First-principles data

La₂IrSi₃ (space group Fddd), neutral La vacancy (V_La); r2SCAN+rVV10; vacancy-induced change in total magnetic moment 0.00 Bohr magnetons
ScTi₂V₃Ga₃C₃ (space group Cmc2₁), neutral C vacancy (Vac_C); r²SCAN; vacancy-induced change in total magnetic moment 3.06 Bohr magnetons
TaMoGaB₃ (space group Cmcm), neutral Ga vacancy (V_Ga); r²SCAN; vacancy-induced change in total magnetic moment 0.00 Bohr magnetons
Mn₂TaN₃ (space group Cmc2₁), neutral Ta vacancy (V_Ta); r²SCAN; vacancy-induced change in total magnetic moment 1 Bohr magnetons